First-principles data

Crystal; Space group; System; Method; Mean atomic volume [Å³/atom]
beta-InSe; -; -1% [11-20] uniaxial strain; rVV10; 31
Lu2AsBi; R-3m; ε_biax = +2.4% in the (0001) plane; OFR2; 26
Ag4Pd4Ge; I4/mmm; -; HSE12s; 16
MnFe3; Pm-3m; -; MEAM (force field); 12